compound	case	functional	d(S–O) at the defect [Å]	total spin magnetic moment [μ_B]
wurtzite zinc(II) oxide	complex formed by a Cu-on-Zn substitution and a S-on-O substitution (Cu$_\text{Zn}$–S$_\text{O}$), q = +2, point group C1	r²SCAN	1.664	1